B4Ir4LaLuN2 in Cmmm by r2SCAN meta-GGA (remark: doubtful: the cell and its end members may not have kept one structure) => mixing enthalpy with respect to I4/mmm LaIr2B2N and I4/mmm LuIr2B2N 7.548 meV/atom